First-principles data

PtSn4 [Ccce], +0.5% isotropic strain within the (001) plane / rev-vdW-DF2 / density of states within about 0.2 eV of the Fermi level 0.351 states/eV per atom / energy relative to the unstrained cell 0.353 meV/atom / mean in-plane stress, positive in tension 0.566 GPa
Hf3N2 [R3m] / r²SCAN / density of states within about 0.2 eV of the Fermi level 0.516 states/eV per atom
NiPdSi2 [P21], +1.5% biaxial strain in the (100) plane / PBEsol / density of states within about 0.2 eV of the Fermi level 0.269 states/eV per atom / energy relative to the unstrained cell 2.832 meV/atom / mean in-plane stress, positive in tension 2.414 GPa
Se [Pbam], pressure: 1 GPa / LDA / density of states within about 0.2 eV of the Fermi level 0.478 states/eV per atom / mean Fermi velocity 9.074 10⁵ m/s
CoNiSi4 [R-3m], -1% isotropic strain within the (0001) plane / PBEsol / density of states within about 0.2 eV of the Fermi level 0.176 states/eV per atom / energy relative to the unstrained cell 3.150 meV/atom / mean in-plane stress, positive in tension -4.002 GPa
TaWN2 [Cm], same cell size and shape as TaNbN2 / PBE / density of states within about 0.2 eV of the Fermi level 0.502 states/eV per atom
ordered Sn0.25Ge0.75 [P3m1], +0.5% isotropic strain within the (11-20) plane / vdW-DF-cx / density of states within about 0.2 eV of the Fermi level 0.071 states/eV per atom / energy relative to the unstrained cell 0.520 meV/atom / mean in-plane stress, positive in tension 0.600 GPa
Zr3VC4 [Pm-3m], +2% isotropic strain within the (110) plane / WC / density of states within about 0.2 eV of the Fermi level 0.370 states/eV per atom
V3MoO6 [R3] / PBEsol / density of states within about 0.2 eV of the Fermi level 0.333 states/eV per atom / spin polarisation near the Fermi level 42.41 % / largest spin moment on one atom 1.224 μB
MgGePBi [R3m] / vdW-DF-cx / density of states within about 0.2 eV of the Fermi level 0.378 states/eV per atom / mean Fermi velocity 7.208 10⁵ m/s
Li2NbSe2 [P-4m2], +1.6% isotropic strain within the (001) plane / BLYP / density of states within about 0.2 eV of the Fermi level 0.929 states/eV per atom / energy relative to the unstrained cell 1.961 meV/atom / mean in-plane stress, positive in tension 0.855 GPa
WMoB2 [I-4m2] / PBE / density of states within about 0.2 eV of the Fermi level 0.326 states/eV per atom
FeCoPd2 [Fm-3m] / PBEsol / density of states within about 0.2 eV of the Fermi level 1.570 states/eV per atom / mean Fermi velocity 2.157 10⁵ m/s / spin polarisation near the Fermi level -87.15 % / largest spin moment on one atom 3.067 μB
Mn3Ga [P21/m] / PBE (remark: doubtful: the run may have ended in a false, metastable or unconverged electronic or spin state) / density of states within about 0.2 eV of the Fermi level 0.821 states/eV per atom / largest spin moment on one atom 2.661 μB [measured: Mn3Ga (D0_22, I4/mmm): ordered moment = 3.29 μB (for Mn, 2b site, total magnitude, tilted 21 deg from c-axis, neutron diffraction)]
B2 NbRu [Pm-3m] / WC / density of states within about 0.2 eV of the Fermi level 1.521 states/eV per atom / mean Fermi velocity 3.212 10⁵ m/s
MgSnSTe [P4/mmm], at 4 GPa / PBE (remark: doubtful) / density of states within about 0.2 eV of the Fermi level 0.051 states/eV per atom
TiW [Pm-3m], uniaxial [111] strain of +2.4% / PW91 / density of states within about 0.2 eV of the Fermi level 1.707 states/eV per atom / mean Fermi velocity 4.335 10⁵ m/s
V2ReRu [Fm-3m] / PBEsol / density of states within about 0.2 eV of the Fermi level 0.935 states/eV per atom
MoCoSi [F-43m] / optB88-vdW (remark: doubtful: the smearing may have much effect on the result) / density of states within about 0.2 eV of the Fermi level 1.692 states/eV per atom / largest spin moment on one atom 0.000 μB
CoVS4 [Cmmm] / PBE / density of states within about 0.2 eV of the Fermi level 0.755 states/eV per atom
HfTe2 [P-3m1] / WC / density of states within about 0.2 eV of the Fermi level 0.302 states/eV per atom / mean Fermi velocity 5.230 10⁵ m/s
FeCoB2 [P21/m], uniaxial [001] strain of +4.5% / PBE / density of states within about 0.2 eV of the Fermi level 0.644 states/eV per atom / spin polarisation near the Fermi level -65.04 % / largest spin moment on one atom 1.145 μB
B1 NbC, -2.4% isotropic strain within the (001) plane / r²SCAN / density of states within about 0.2 eV of the Fermi level 0.345 states/eV per atom / mean Fermi velocity 8.490 10⁵ m/s / energy relative to the unstrained cell 33.77 meV/atom / mean in-plane stress, positive in tension -20.73 GPa
FeCo3 [P4/mmm] / r²SCAN / density of states within about 0.2 eV of the Fermi level 0.713 states/eV per atom / mean Fermi velocity 3.875 10⁵ m/s / spin polarisation near the Fermi level -63.21 % / largest spin moment on one atom 2.853 μB